crystal	system	method	remark	result
wurtzite aluminium nitride	interstitial H atom complexed with Sc on the Al site (H_i–Sc_Al), charge -1	DFT-r2SCAN	-	Bader charge of one N atom 3.5 Å from the defect center -2.40 e; Bader charge of one Al atom 3.5 Å from the defect center 2.40 e
clean (-111)-oriented monoclinic HfO2 surface	N atom (in C2H6N; bonded to 2 C, and to Hf of the surface) of the adsorbed product of the step ZrCp(NMe2)3 → Zr(C5H5)(NMe2)2* + NMe2*, coverage 0.76 per nm²	r²SCAN on r²SCAN+rVV10 geometries	the product may have lower forms	Bader effective charge of nitrogen in the ground state -1.26 e; atoms-in-molecules (AIM) charge on N with the core vacancy present and its charge counted -1.20 e; core-hole-induced increase in the adsorbate's Bader electron count (overestimates CT) 0.26